Simulation summary

| formula | space group | case | theory | remark | formation energy with Fermi level in mid gap [eV] | most stable charge with Fermi level in mid gap [e] | formation energy with Fermi level at valence band top (charge +4) [eV] | formation energy with Fermi level at valence band top (charge +1) [eV] | formation energy with Fermi level at valence band top (charge 0) [eV] | formation energy with Fermi level at valence band top (charge -1) [eV] |
|---|---|---|---|---|---|---|---|---|---|---|
| Al7N8Sc | Cm | substitutional B impurity at the N site (B_N), chemically ordered alloy, 2a site, 4 Al neighbors, mean bond length 1.94 Å, elemental reservoirs | hybrid DFT (HSE06) | not checked against measurements | 6.48 | -1 | -0.57 | 4.50 | 6.49 | 9.17 |